{"compound": "the reaction CH3C(C)CH2* → CH3C(C)CH* + H* on Al-terminated RuAl(100)", "method": "rev-vdW-DF2", "C-H distance in the transition state (breaking bond) [Å]": 1.56, "magnitude of the transition state's imaginary frequency (rigid slab) [cm-1]": 1205, "net Bader charge on the adsorbate in the transition state [e]": -2.46, "zero-point correction to the forward barrier [eV]": -0.17}